Simulation summary

Compound; Space group; Case; Functional; Result; measured
PtCa4O6; R-3c; in the unit cell of Sr4PtO6; r2SCAN meta-GGA; calculated smallest direct gap 2.614 eV; -
ZnMgO2; R3m; -; rSCAN; calculated band gap 2.2 eV; Mg0.5Zn0.5O (alloy): band gap = 4.5 eV (film)
GaAgSeTe; I2_12_12_1; -; PBEsol+D3; calculated smallest direct gap 0.411 eV; -
TiZrBa2O6; P4mm; under biaxial strain of -1% in the (110) plane; DFT (PBEsol); "lattice constant a 5.721 Å; lattice constant c 4.126 Å; density 6.269 g/cm³; mean distance to the nearest neighbour 2.124 Å; shortest distance from Ti to its first shell of neighbours 1.811 Å; longest distance from Ti to its first shell of neighbours 1.993 Å"; -
ZnSO4; F-43m; under 6 GPa; HSE06@PBE; calculated smallest direct gap 6.825 eV; -
In4NPAs2; P-42m; -; PET-OMat-S (machine-learned potential); lowest optical phonon at the zone centre (negative if imaginary) 57.95 cm⁻¹; -
Al4P3As; Amm2; -; DFT-LDA; volume 21 Å³ per atom; -
rock-salt AgCl; Fm-3m; -; DFT (PBE); energy of formation -0.4 eV per atom; formation enthalpy = -127.1 kJ/mol (chlorargyrite, 298.15 K)
BiSbTe3; -; sheet; HSE06@PBE; electron affinity 4.3 eV; -
CdGeO3; R-3c; -; DFT (PBEsol); lowest optical phonon at the zone centre (negative if imaginary) 58.37 cm⁻¹; -
Y2O2Se; I4/mmm; at 1.5 GPa; PET-OMat-S (machine-learned potential); volume 18 Å³ per atom; -
MoTaSe2S2; -; two-dimensional structure; r2SCAN meta-GGA; "lattice constant a 3.342 Å; lattice constant b 5.784 Å; mean distance to the nearest neighbour 2.468 Å; height between the outermost atoms 3.414 Å"; -
Ru5CoLu2B4; Cmmm; under biaxial strain of +2% in the (010) plane; PET-OMAD-S (machine-learned potential); "energy relative to the unstrained cell 9.798 meV/atom; mean in-plane stress, positive in tension 6.316 GPa"; -
BiPbPd; I4mm; under biaxial strain of +1% in the (001) plane; PBE+D3(BJ); "lattice constant a 3.396 Å; lattice constant c 12.60 Å; density 11.94 g/cm³; mean distance to the nearest neighbour 2.954 Å; shortest distance from Bi to its first shell of neighbours 2.923 Å; longest distance from Bi to its first shell of neighbours 2.923 Å"; -
zinc-blende ZnSe; F-43m; -1.5% biaxial strain in the (001) plane; r2SCAN meta-GGA; calculated band gap 1.9 eV; unstrained ZnSe (zincblende, F-43m): band gap = 2.71 eV (300 K)
TiHfPb2O6; P4mm; -; PBE0; calculated band gap 4.5 eV; -
MoZr2N3; P-3m1; -; DFT (PBEsol); "lattice constant a 3.181 Å; lattice constant c 7.608 Å; density 7.982 g/cm³; mean distance to the nearest neighbour 2.218 Å; shortest distance from Mo to its first shell of neighbours 2.189 Å; longest distance from Mo to its first shell of neighbours 2.189 Å"; -
ZnSnN2; P-6m2; -; DFT (PBEsol); "density 6.877 g/cm³; mean distance to the nearest neighbour 2.096 Å; lattice constant a 3.631 Å; lattice constant c 4.487 Å; mean distance from the Sn site to its 5 nearest neighbours 2.155 Å"; -
Ga2AlAs3; P3m1; -; PBE+D3(BJ); energy of formation -0.3 eV per atom; -
MoO3; Pm-3m; in the unit cell of ReO3; DFT (PBE); "mean distance to the nearest neighbour 1.885 Å; mean distance from the Mo site to its 6 nearest neighbours 1.885 Å"; -
Cu3Co5; Fmm2; under biaxial strain of -1% in the (010) plane; SevenNet-0 (machine-learned potential); "energy relative to the unstrained cell 1.975 meV/atom; mean in-plane stress, positive in tension -2.827 GPa"; -
1T-HfSe2; P-3m1; +0.75% shear strain between [11-20] and [0001]; r²SCAN+rVV10; lowest optical phonon at the zone centre (negative if imaginary) 105.3 cm⁻¹; -
InAs; -; under biaxial strain of +1.2% in the (111) plane; CHGNet 0.3.0 (machine-learned potential); lowest optical phonon at the zone centre (negative if imaginary) 118.3 cm⁻¹; -
wurtzite CdS; -; -; DFT (PBEsol); "shear modulus (Hill average) 17.32 GPa; Young's modulus (Hill average) 47.50 GPa; elastic constant C11 85.99 GPa; elastic constant C12 52.67 GPa; elastic constant C13 45.38 GPa"; shear modulus = 15 GPa, Young's modulus = 42 GPa (hexagonal, polycrystal, 293 K), C11 = 88.4 GPa (greenockite, single crystal), C12 = 53.2 GPa (hexagonal, single crystal, constant electric field), C13 = 46.2 GPa (single crystal, 298 K)